Simulation summary

r²SCAN ΔSCF on HSE06 geometries run on SiO2/4H-SiC structure (polar faces) after nitridation, Si atom (bonded to 1 F at 1.60 Å and 3 C at 1.88 Å; bonded to the added F; 0.8 Å into the 4H-SiC from the interface at the Si face (0001) of 4H-SiC) at a Si dangling bond (backed by three C) with added F (charge 0; at the interface at the Si face (0001) of 4H-SiC) in a stack (remark: atoms' shifts narrowly missed their lab check; one small model of the interface; the frozen core made Si's shifts 12% too large in test molecules) finished: Si 2p core-level shift relative to the same atom in the defect-free structure = 0.89 eV
r²SCAN ΔSCF on HSE06 geometries run on SiO2 on Si(001) (model 3), Si atom (bonded to 3 O at 1.61 to 1.62 Å and 1 Cl at 2.03 Å; bonded to the added Cl; 3.7 Å into the amorphous SiO2 from the interface) at an O dangling bond (backed by one Si) with Cl in place of the O (charge 0; 5.5 Å into the amorphous SiO2 from the interface) in a stack (remark: atoms' shifts narrowly missed their lab check; one small model of the interface; the frozen core made Si's shifts 12% too large in test molecules; includes this model's interface dipole) finished: BE(Si 2p) − mean BE(Si 2p inside defect-free Si) = 4.29 eV